Computed values

The etch step (*Si)2(*SiH)SiH + CF2(g) → (*Si)2SiH-CF2-*SiH (CF2 inserting into the Si-Si dimer bond) on (2×1)-reconstructed Si(100) carrying one H on every dimer atom (1.18 nm^2 surface supercell) was studied in transition-state theory on rev-vdW-DF2//r2SCAN+rVV10 (remark: r2SCAN+rVV10 missed its lab check on barriers), where its log10 of the gas-surface reaction rate per open site in s⁻¹ at 1 Torr and 25 °C, gas phase as the initial state equals -4.0, its log10 of the gas-surface reaction rate per open site in s⁻¹ at 1 Torr and 250 °C, gas phase as the initial state equals -1.7, its log10 of the gas-surface reaction rate per open site in s⁻¹ at 1 Torr and 600 °C, gas phase as the initial state equals -0.3 and its log10 of the rate coefficient in s⁻¹ for crossing the activation barrier from the adsorbed state, 25 °C equals 4.3. A substrate-free layer, 0.45 nm thick, parallel to the (110) plane of tungsten disilicide (I4/mmm) (2 atomic layers thick, [1-1-1] transport direction, T = 300 K) was studied in PBEsol + non-self-consistent spin-orbit coupling on rescaled r2SCAN geometries (remark: not checked against measurements), where its ballistic conductance per unit width equals 4.52 G₀/nm, its specific ballistic conductance G_b/A equals 0.771 ×10¹⁵ S/m², its ballistic conductance per unit area relative to bulk equals 4.71 and its conductivity normalised by its bulk value at the same constant τ equals 2.57. A free-standing wire, 1.85 nm across and running along [100], of IrAl intermetallic (Pm-3m) (longitudinal transport at 300 K, one 60-atom Al30Ir30 unit per period) was studied in RPBE on rescaled r2SCAN geometries (remark: not checked against measurements; the k-mesh may miscount a channel), where its Sharvin conductance equals 22.0 G₀, its specific ballistic conductance G_b/A equals 0.619 ×10¹⁵ S/m², its ballistic conductance per unit area relative to bulk equals 1.79 and its conductivity normalised by its bulk value at the same constant τ equals 1.48. the bond scission of adsorbed CH2C(CH2)O that gives CH2C(CH)O* and H* on copper (111) was studied in r2SCAN+rVV10//rev-vdW-DF2 (remark: the same calculation in rev-vdW-DF2 missed its lab check), where its activation energy from the adsorbed reactant equals 1.62 eV. The reaction [C4H10O3P]* + MoOCl4 → Cl* + [C4H10O3P]MoOCl3* at a full inhibitor layer of butylphosphonic acid (bound by BuPO3H2 → PC4H10O3* + ½ H2; 5.4 per nm²), less one molecule per cell, on bare W(110) (1.48 nm² cell) was studied in rev-vdW-DF2//r2SCAN+rVV10 (remark: not checked against measurements; from a constrained structure, not a true saddle; the reference layer relaxed to a lower form), where its TS energy relative to separated reactants equals -1.10 eV. a stack of MoSe2, MoSe2 and WSe2 (bottom to top) in AbA BcB CaC stacking (stacking sequence read from the bottom up, capital letters denote anions, lattice-matched by strain) was studied in HSE06 on r2SCAN+rVV10 geometries (remark: not checked against measurements), where its contribution of layer 2 from the bottom to the conduction band minimum equals 0.00 % and its contribution of layer 3 from the bottom to the conduction band minimum equals 0.00 %. The reaction N-H* + InMe3 → N-InMe2* + CH4 (first ligand exchange) on (0001) surface of β-Si3N4 covered by 6.0 NH2 and 6.0 NH per nm² (periodic surface cell, 1.50 nm²) was studied in transition-state theory on ωB97M-V//r2SCAN+rVV10 (remark: r2SCAN+rVV10 missed its lab check on barriers), where its lg(k/s⁻¹), adsorbed state → TS, at 300 °C equals 0.4 and its lg(k/s⁻¹), adsorbed state → TS, at 400 °C equals 2.3. Within PBE0-D3(BJ)//ωB97X-D3(BJ), the gas-phase dissociative ionization e⁻ + SiI(NMe2)3 → SiI(NMe2)2 + NMe2⁺ + 2 e⁻ (remark: not checked against measurements; a ground state's spin is unsure; the ion is taken intact, though it has a lower isomer) is found to have a thermodynamic threshold (T = 0 K) of 12.56 eV.